Calculated properties

Task: estimate the GW (G0W0 from r²SCAN) result for La3Si6N11 [No. 100].
Answer: calculated direct band gap 4.65 eV, calculated band gap including spin-orbit coupling 4.66 eV and calculated direct band gap with SOC 4.66 eV